First-principles data

| Crystal | Case | Functional | Remark | Lower bound on the magnitude of the unstable-mode frequency at the transition state [cm-1] |
|---|---|---|---|---|
| α-cristobalite SiO2(101) at a hydroxyl coverage of 4.9 nm⁻² (one OH per silanol Si) | reaction O-SiH3* + H → O-SiH2* + H2 (hydrogen abstraction by a radical; following O-H* + SiH3(NiPr2) → O-SiH3* + HNiPr2; the grafted Si is bonded to one O of the surface), slab area 1.63 nm² per cell | r2SCAN+rVV10 | so low a frequency is only rough | 139 |